Lu1 Sb1 Sr1 [#139] was studied in GGA-PBEsol (remark: without LO-TO splitting), where its ω_max(Γ) equals 130 cm-1. Within r²SCAN, Cr1 In2 N3 [#12] is found to have a V/N of 11.5 Å3/atom.